Simulation summary

At the r2SCAN meta-GGA level, ScInO₃ [R3c] shows a heat of formation of -2.81 eV per atom.

At the r2SCAN meta-GGA level, the (110) surface of TiRe [Pm-3m] shows a surface formation energy of 2.92 J/m^2.

At the r2SCAN meta-GGA level, SrTiO₂(TeO₃) [P1̄] shows a heat of formation of -2.56 eV per atom.

According to HSEsol, Li₄SnTe₄ [Cmcm] has a theoretical band-gap energy of 1.51 eV.

According to r2SCAN+U+rVV10, MnWO₃(SeO₄) [C2/m] has a mean atomic volume of 13.1 Å³/atom.

According to r2SCAN meta-GGA, BaCa₂O₃ [P3] has a density of 4.41 g/cm³, an E_compound − E_competing phases of 68 meV/atom and a cohesive energy of the solid of 5.45 eV per atom.

At the GGA-PBEsol level, ordered ScVSn₀.₅Ge₀.₅ [I4mm] shows a mean atomic volume of 17.9 Å³/atom.

According to r2SCAN+rVV10, PtSnO4(CO2) [Pmn21] has a density of 6.51 g/cm³, an E_compound − E_competing phases of 46 meV/atom and a cohesive energy of the solid of 5.11 eV per atom.

At the r2SCAN meta-GGA level, ordered Hf₀.₅Zr₁.₅C [P4₃32] shows a mean atomic volume of 17.2 Å³/atom.

At the r2SCAN+DMFT at 600 K with a fixed double counting, paramagnetic level, CoNiSi₄ [R3̄m] shows a paramagnetic DMFT band gap of 0.0 eV, a DMFT mass renormalization of 1.00, a Sommerfeld parameter γ per f.u. in dynamical mean-field theory (DMFT) of 2.3 mJ/(mol K²), a largest equal-time local moment ⟨m_z²⟩^(1/2) from dynamical mean-field theory (DMFT) of 1.24 Bohr magnetons and a maximum persistent local moment μ_loc (one Cartesian component, paramagnetic DMFT) of 0.00 Bohr magnetons.

According to r2SCAN meta-GGA, Zr2TiGe3N8 [P21/m] has a theoretical minimum direct band gap of 0.64 eV.

At the r2SCAN meta-GGA level, Zr₂Mn₃Si [P6₃/mmc] (spin-unpolarized) shows a density of 7.31 g/cm³, a cohesive energy of the solid of 4.51 eV per atom and a DOS at the Fermi level of 0.929 per eV per atom.

According to r2SCAN+rVV10, MgMn2Rh2P4 [P21/c] has a net magnetic moment μ of 0.00 Bohr magnetons per atom.

According to r2SCAN meta-GGA, In₃WO₆ [P2/m] has a net magnetic moment μ of 0.00 Bohr magnetons per atom.

At the r2SCAN meta-GGA level, the (001) facet of V₂Pd₄Au₃ [Immm] shows a vacuum work function of 4.88 eV.

At the r2SCAN meta-GGA level, Li₅N [P4₂/mnm] shows a density of 0.83 g/cm³, an E_compound − E_competing phases of 69 meV/atom, a cohesive energy of the solid of 2.34 eV per atom and a DOS at the Fermi level of 0.16 per eV per atom.

At the r2SCAN+U level, Ga₃TiO₆ [C2] shows a theoretical minimum direct band gap of 1.46 eV.

According to r2SCAN meta-GGA, Mn₄Ga [R3̄m] has a net magnetic moment μ of 0.00 Bohr magnetons per atom.

According to r2SCAN meta-GGA, MnPdGe2 [P31m] (remark: the magnetic order is undecided) has a largest local moment of 4.11 Bohr magnetons, a magnetization of 0.63 T, a magnitude of the spin polarization at the Fermi level of 12 % and an energetic preference for ferromagnetism over the lowest-lying alternative ordering of 0.0 meV per magnetic atom.

At the r2SCAN+rVV10 level, FeGa2Te5 [R-3m] shows a net magnetic moment μ of 0.00 Bohr magnetons per atom.

According to r2SCAN+U, Zn2Fe3In6VO18 [P-62m] has a largest local moment of 3.84 Bohr magnetons, a magnetization of 0.00 T and an energetic preference for ferromagnetism over the lowest-lying alternative ordering of -184 meV per magnetic atom.

At the r2SCAN+rVV10 level, CuMgMnPtSe₄ [P1̄] shows a heat of formation of -0.59 eV per atom.

At the r2SCAN+rVV10 level, Pd16S7 [I-43m] (no spin) shows a density of 8.94 g/cm³, a cohesive energy of the solid of 4.35 eV per atom and a DOS at the Fermi level of 0.663 per eV per atom.

At the r2SCAN meta-GGA level, Li2B4O7 [I41cd] shows a shear modulus of 46 GPa and a Young's modulus E of 100 GPa.